Computed values

Calculations on COOH* dissociation into CO* and OH* on Ru(10-15) with rev-vdW-DF2 yield a r(C···O) of the scissile bond in the transition structure of 1.62 Å, an absolute value of the transition-state imaginary frequency, frozen slab of 256 cm⁻¹, a net Bader charge of the adsorbate at the transition state of -0.48 e and a ΔZPE‡ (forward) of -0.08 eV.